According to r2SCAN meta-GGA, In substituting for Ti (site 1 of 2) in HfWTi2O8 (Pmm2) (1 in 4) (remark: doubtful: it includes the strain energy of another functional's geometry) has an energy of substitution of 3.8 eV.

According to MACE-MPA-0 (machine-learned potential), orthorhombic Al₂PAs (Pmn2₁) has a Debye temperature derived from elastic moduli of 431.9 K.

According to r2SCAN meta-GGA, the neutral scandium vacancy (site 1 of 3) in monoclinic YSc₅N₆ (P2/m) (24 atoms/cell) has a mean outward displacement of first-shell atoms from the defect site of 0.170 Å and a displacement d_max of the most displaced host atom of 0.191 Å.

According to DFT (PBE), monoclinic Lu₂Si₂O₇(110) (C2/m) (film 10.6 angstroms in thickness) has an ionization potential (IP) of 6.6 eV.

At the DFT (PBE) level, a carbon-for-nitrogen substitution (site 4 of 8) in monoclinic In₃Ga₄AlN₈ (Pm) (x_C = 12.5%) (remark: doubtful) shows a net spin magnetic moment per cell of 0.268 Bohr magnetons and a highest spin magnetic moment among all atomic sites of 0.108 Bohr magnetons.

At the DFT (PBEsol) level, a cadmium-for-indium substitution (site 2 of 3) in rhombohedral ScIn₃O₆ (R3) (x_Cd = 8.33%) shows a net spin magnetic moment per cell of 0.998 Bohr magnetons and a highest spin magnetic moment among all atomic sites of 0.100 Bohr magnetons.

At the r²SCAN+rVV10 level, a neutral native oxygen interstitial in tetragonal BaSr₂Ti₃O₉ (P4/mmm) (30-atom supercell, elemental reference states) (remark: doubtful: it includes the strain energy of another functional's geometry) shows a formation energy E_f of 4.7 eV.

At the r²SCAN+D3(BJ) level, the neutral sulfur vacancy (site 3 of 4) in orthorhombic NbW₃S₈ (Pmm2) (24 atoms/cell) shows a mean outward displacement of first-shell atoms from the defect site of -0.087 Å and a displacement d_max of the most displaced host atom of 0.140 Å.

According to HSE06@PBE, trigonal LaYO₃(112̄0) (P3m1) (film 3.8 angstroms in thickness) has a CBM depth below vacuum of 1.2 eV.

At the DFT (PBE) level, a freestanding sheet of SrCa₃Cd₄Br₁₆ shows a mean distance to the closest neighbouring atom of 2.850 Å, a distance between the outermost atomic planes of 3.230 Å, a cell parameter a of 14.52 Å, a lattice parameter b of 16.82 Å, a mean nearest-neighbour (NN) distance of calcium for a coordination number of 6 of 2.921 Å and a mean nearest-neighbour (NN) distance of strontium for a coordination number of 6 of 3.048 Å.

At the vdW-DF-cx level, a neutral N vacancy (site 2 of 4) in Sc5Al2N7 (C2/m) (42-atom cell, from the pure elements) (remark: doubtful: it includes the strain energy of another functional's geometry) shows a formation energy E_f of 4.1 eV.

According to HSE03, In3AlGa4As8 (Pm) has a computed band gap of 1.1 eV.

According to MS2, hcp Al (P63/mmc) has a density of states N(E) averaged over approximately EF ± 0.2 eV of 0.408 states/eV per atom and a ⟨vF⟩ of 15.33 10⁵ m/s.

At the r2SCAN meta-GGA level, a sheet of InSbSe3 (remark: doubtful) shows an ionization potential (IP) of 5.4 eV.

According to DFT (PBE), AlN(101̄0) (film 10.8 angstroms in thickness) has a mean distance to the closest neighbouring atom of 1.848 Å, a distance between the top and bottom atomic planes of the slab of 8.937 Å and a closest atom–atom distance of 1.774 Å.

At the mBJ level, an antimony-for-lead substitution in β-PbF₂ (1 out of 8) shows a net spin magnetic moment per cell of 1 Bohr magnetons and a highest spin magnetic moment among all atomic sites of 0.383 Bohr magnetons.

At the PET-OMat-S (machine-learned potential) level, a zirconium-for-lanthanum substitution in trigonal La₂Pd₅Au₅ (P3̄m1) (1 out of 6) shows an energy of substitution of 1.8 eV.

According to DFT (PBE), orthorhombic NbIrGe(010) (Pnma) (film 7.8 angstroms in thickness) has a density of states N(E) averaged over approximately EF ± 0.2 eV of 0.837 states/eV per atom.

According to DFT (PBEsol), trigonal Mg₆SeTe₅ (P3̄m1) has a computed band gap of 0.4 eV.

According to DFT (PBE), monoclinic AgP₂(001) (P2₁/c) (film 10.7 angstroms in thickness) has an ionization potential (IP) of 5.1 eV.

According to DFT (PBE), the neutral tellurium vacancy in ZnTe (32 atoms/cell) has a mean outward displacement of first-shell atoms from the defect site of -0.084 Å and a displacement d_max of the most displaced host atom of 0.928 Å.

According to DFT (PBEsol), trigonal MgZnO₂(112̄0) (P3m1) (film 4.9 angstroms in thickness) has a CBM depth below vacuum of 3.5 eV.

According to r²SCAN+rVV10, In2GaAlN4 (P21) has a computed maximum bandgap in the neighbourhood of the Fermi energy of 1.148 eV and a computed energy of the lowest unoccupied state relative to the highest occupied state of 1.148 eV.

According to MACE-MPA-0 (machine-learned potential), a neutral molybdenum-on-tungsten antisite (site 1 of 3) in monoclinic W₃MoGeSi₇ (Cm) (36-atom supercell, elemental reference states) has a formation energy E_f of -0.4 eV.